Lu<sub>4</sub>Al<sub>3</sub>N<sub>7</sub> (R3m, rhombohedral) was studied in DFT-HSE06, where its computed bandgap equals 1.18 eV.
CdHfN<sub>2</sub> (R-3m, rhombohedral) (-0.8% biaxial strain in the (0001) plane) was studied in HSE12, where its computed direct band gap equals 3.749 eV, its elastic strain energy equals 2.608 meV per atom and its mean in-plane stress σ<sub>∥</sub> (positive = tensile) equals -4.029 GPa.